Task: estimate the optB88-vdW result for a neutral Pd-on-Mg antisite in MgPd4In3 (I4/mmm) (32-atom cell, from the pure elements) (remark: doubtful: it includes the strain energy of another functional's geometry).
Answer: formation energy E_f 0.80 eV

Task: estimate the PBEsol result for a neutral bromine vacancy (V_Br) (site 2 of 2) in ordered AgBr0.75I0.25 (I-42m) (32-atom cell, from the pure elements) (remark: doubtful).
Answer: formation energy E_f 2.49 eV

Q: What does HSE06 give for a neutral tellurium vacancy (V_Te) (site 1 of 2) in BeZnTe2 (Pmc21) (32-atom cell, from the pure elements)?
A: The formation energy E_f is 3.63 eV.

Q: What does HSE06 give for neutral selenium on the tellurium site (Se_Te) (site 1 of 2) in Ge6S3SeTe2 (P1) (24-atom cell, from the pure elements) (remark: doubtful: it includes the strain energy of another functional's geometry)?
A: The formation energy E_f is -0.47 eV.